compound	space group	theory	remark	mixing energy relative to IrAl and RhAl in the Pm-3m structure [meV per atom]
IrRh2Al3	P-3m1, #164	DFT-PBEsol	doubtful: it includes the strain energy of another functional's geometry	-2.125
Ir2RhAl3	P-3m1, #164	DFT-PBEsol	doubtful: it includes the strain energy of another functional's geometry	-0.483